Crystal; Space group; Case; Theory; Remark; Calculated minimum direct energy gap [eV]; experiment
BeGeN2; -; thin (110)-oriented layer, thickness: approx. 7 Å, indexing: ordered cell, substitution: Cd for outermost Be; DFT-r2SCAN; -; 1.069; -
Ir2S3; Pbcn, no. 60; -; N12-SX; -; 1.975; -
Sr2In2O5; C2/m; (100) surface, 9.6 Å film; DFT-PBEsol; -; 1.722; -
PdGeS3; Cmc21, no. 36; two-dimensional crystal, layer number N = 1; HSE12; -; 2.685; -
ZnSe; P42/mnm; (101) surface, 10.4 Å film; DFT (LDA); -; 2.069; bulk ZnSe (cubic, F-43m): band gap 2.8 eV
In2HfSe3; P21/m; sheet, 2 layers; HISS+SOC; -; 1.022; -
CsGaP; Immm, no. 71; -; DFT-HSE06; doubtful; 1.412; -
WVO4; P-421m, no. 113; (1 0 0)-oriented surface, d_slab = 9.4 Å; HISS; doubtful; 1.096; -